Calculated properties

Compound & Symmetry & Case & Theory & Result \\
\hline
monoclinic WMo$_{2}$TaO$_{8}$ & P2/m, no. 10 & applied [100]–[001] shear of +2.25% & r2SCAN meta-GGA & mean nearest-neighbour distance 1.980 Å; shortest Ta–neighbor distance in the first coordination shell 2.016 Å; maximum distance from Ta to its first-shell neighbors 2.018 Å \\
tetragonal ordered LuSe$_{0.8}$S$_{0.2}$ & I4/mmm, no. 139 & (001) in-plane biaxial strain of -3%, no out-of-plane cell relaxation & r2SCAN meta-GGA & mean nearest-neighbour distance 2.662 Å; shortest Lu–neighbor distance in the first coordination shell 2.539 Å; maximum distance from Lu to its first-shell neighbors 3.087 Å \\
orthorhombic Ba$_{2}$Co$_{3}$P$_{3}$ & Immm, no. 71 & constrained to the Ba$_{2}$Pd$_{3}$P$_{3}$ lattice & r2SCAN meta-GGA & mean nearest-neighbour distance 2.584 Å; d$_{avg}$ (Co site to first-shell neighbours) 2.433 Å \\
tetragonal TiMo$_{4}$Ge$_{3}$ & I4/mmm, no. 139 & constrained to the TiRu$_{4}$Ge$_{3}$ lattice & r2SCAN meta-GGA & mean nearest-neighbour distance 2.561 Å; average Mo-site bond length (8 nearest neighbors) 2.612 Å \\
orthorhombic Ba$_{2}$CoAuN$_{2}$ & Pmmm, no. 47 & constrained to the Ba$_{2}$CoCuN$_{2}$ lattice & DFT (PBEsol) & mean nearest-neighbour distance 2.112 Å; average Au-site bond length (2 nearest neighbors) 1.857 Å \\
tetragonal Al$_{4}$P$_{3}$Bi & I$\bar{4}$2m, no. 121 & constrained to the Ga$_{4}$P$_{3}$Bi lattice & r2SCAN meta-GGA & mean nearest-neighbour distance 2.411 Å; average Al-site bond length (4 nearest neighbors) 2.456 Å \\
Ga4SbBi3 & R3m & +3.38% shear strain between [1-100] and [0001] & r2SCAN meta-GGA & mean nearest-neighbour distance 2.705 Å \\
Be3Zn4S5Se2 & R3m & +6.75% shear strain between [1-100] and [0001] & HSE06 hybrid DFT & mean nearest-neighbour distance 2.224 Å; shortest Be–neighbor distance in the first coordination shell 2.085 Å; maximum distance from Be to its first-shell neighbors 2.284 Å \\
rutile ruthenium dioxide & - & (001) in-plane biaxial strain of -3%, no out-of-plane cell relaxation & r2SCAN meta-GGA & mean nearest-neighbour distance 1.889 Å; shortest O–neighbor distance in the first coordination shell 1.889 Å; maximum distance from O to its first-shell neighbors 1.957 Å \\
brunogeierite (GeFe$_{2}$O$_{4}$) & - & (111) in-plane biaxial strain of -3%, no out-of-plane cell relaxation & r2SCAN meta-GGA & mean nearest-neighbour distance 1.842 Å; shortest Fe–neighbor distance in the first coordination shell 2.065 Å; maximum distance from Fe to its first-shell neighbors 2.087 Å \\
tetragonal Co$_{2}$PdSi$_{2}$ & P4/mbm, no. 127 & (100) in-plane biaxial strain of +2.4%, no out-of-plane cell relaxation & r2SCAN meta-GGA & mean nearest-neighbour distance 2.394 Å; shortest Si–neighbor distance in the first coordination shell 2.361 Å; maximum distance from Si to its first-shell neighbors 2.859 Å \\
BaTiP2 & R-3m & on the lattice of BaHfP2 & r2SCAN meta-GGA & mean nearest-neighbour distance 2.790 Å; average Ti-site bond length (6 nearest neighbors) 2.639 Å \\
rhombohedral Sc$_{2}$InSbO$_{6}$ & R3, no. 146 & constrained to the Sc$_{2}$BiSbO$_{6}$ lattice & r2SCAN meta-GGA & mean nearest-neighbour distance 2.107 Å; average In-site bond length (3 nearest neighbors) 2.264 Å \\
rhombohedral Mg$_{2}$ScPd$_{9}$ & R$\bar{3}$m, no. 166 & constrained to the Mg$_{2}$ScNi$_{9}$ lattice & DFT (PBEsol) & mean nearest-neighbour distance 2.433 Å; d$_{avg}$ (Pd site to first-shell neighbours) 2.383 Å \\
monoclinic VPtTe$_{4}$ & P2/m, no. 10 & constrained to the TaPtTe$_{4}$ lattice & rev-vdW-DF2 & mean nearest-neighbour distance 2.725 Å; average V-site bond length (6 nearest neighbors) 2.744 Å \\
Hf2S & P63/mmc & +1.5% shear strain between [0001] and [11-20] & r2SCAN meta-GGA & mean nearest-neighbour distance 2.612 Å; shortest Hf–neighbor distance in the first coordination shell 2.612 Å; maximum distance from Hf to its first-shell neighbors 2.642 Å \\
Cu2CdSnTe4 & I-42m & +2.4% biaxial strain in the (110) plane, other dimensions held & r2SCAN meta-GGA & mean nearest-neighbour distance 2.685 Å; shortest Te–neighbor distance in the first coordination shell 2.621 Å; maximum distance from Te to its first-shell neighbors 2.895 Å \\
hexagonal SiAs$_{2}$O$_{7}$ & P6$_{3}$/m, no. 176 & constrained to the SiP$_{2}$O$_{7}$ lattice & r2SCAN meta-GGA & mean nearest-neighbour distance 1.678 Å; average As-site bond length (4 nearest neighbors) 1.670 Å \\
cubic HfCo$_{2}$Sn & Fm$\bar{3}$m, no. 225 & constrained to the TiCo$_{2}$Sn lattice & DFT (PBEsol) & mean nearest-neighbour distance 2.601 Å; average Hf-site bond length (8 nearest neighbors) 2.601 Å \\
RhO2 & R-3m & on the lattice of CoO2 & r2SCAN+D3(BJ) & mean nearest-neighbour distance 1.960 Å; average Rh-site bond length (6 nearest neighbors) 1.960 Å \\
monoclinic YMn3Ga9 & C2/m & +3% uniaxial strain along [001], other dimensions held & DFT (PBEsol) & mean nearest-neighbour distance 2.576 Å; shortest Mn–neighbor distance in the first coordination shell 2.500 Å; maximum distance from Mn to its first-shell neighbors 2.720 Å \\
tetragonal CoIr$_{3}$ & I4/mmm, no. 139 & constrained to the CoPt$_{3}$ lattice & DFT (PBEsol) & mean nearest-neighbour distance 2.702 Å; average Ir-site bond length (12 nearest neighbors) 2.708 Å \\
W2Co4CuNi & P4/nmm & on the lattice of W2Rh4CuNi & r2SCAN meta-GGA & mean nearest-neighbour distance 2.635 Å; average Co-site bond length (12 nearest neighbors) 2.679 Å \\
V3ReS6Se2 & Imm2 & on the lattice of Ta3ReS6Se2 & rVV10 & mean nearest-neighbour distance 2.435 Å; average V-site bond length (6 nearest neighbors) 2.456 Å \\